We ran MN15 on Ca2BiBr (space group R-3m) (uniaxial strain ∥ [0001]: -1%) and found that its calculated smallest direct gap is 1.814 eV.